SiO$_{2}$ (Im$\bar{3}$m, cubic), point defect $\mathrm{B_{Si}}$, sublattice concentration 1/8 / DFT-PBEsol / net spin magnetic moment per cell: 1 Bohr magnetons / highest spin magnetic moment among all atomic sites: 0.134 Bohr magnetons
BaCu$_{3}$S$_{3}$ (R$\bar{3}$, rhombohedral), point defect $\mathrm{I_{S}}$, sublattice concentration 1/12 / DFT-PBEsol / substitution energy: 0.1 eV